Calculated properties

Q: What does HSE give for In₃Ga₃PSb₅ [Pmm2] (-2.4% (001) biaxial strain)?
A: The density of states N(E) averaged over approximately E_F ± 0.4 eV is 0.290 states/eV per atom.